a near-interface Ga vacancy with added H in an amorphous SiO2/amorphous InGaZnO4 stack (2.6 Å deep in a-InGaZnO4, measured from interface 1) was studied in TASK (remark: one site in one model; shallow levels aren't counted; includes a wider rearrangement of the stack), where its stable charge state q at EF = EV (amorphous InGaZnO4) equals 1 e and its thermodynamically stable charge state for EF at the a-InGaZnO4 CBM equals -2 e.
Within r2SCAN, a V_O complex with 2 N replacing 2 neighboring O, near the a-Al2O3/a-InGaZnO4 interface (5.1 Å deep in a-Al2O3, measured from interface 1) (remark: one site in one model; shallow levels aren't counted; the defect moves or rebonds away from this site; includes a wider rearrangement of the stack) is found to have a stable charge state q at EF = EV (amorphous InGaZnO4) of 3 e and a thermodynamically stable charge state for EF at the a-InGaZnO4 CBM of 0.00 e.